First-principles data

r²SCAN+rVV10, harmonic gives caesium silver bismuth bromide in Fm-3m a highest phonon at Γ with LO-TO splitting of 182 cm⁻¹.